| Formula | Space group | Theory | Remark | Result | lab value |
|---|---|---|---|---|---|
| MgIn2SiO6 | P-6m2 | PBE+D3(BJ) | doubtful | hole mass (harmonic mean over directions) 8.751 m_e | - |
| fluorite CaF2 | - | PBE | - | lattice constant a 5.510 Å; density 3.101 g/cm³; mean distance to the nearest neighbour 2.386 Å | a = 5.463 Å (cubic, 300 K), density = 3.18 g/cm³ (CaF2 type) |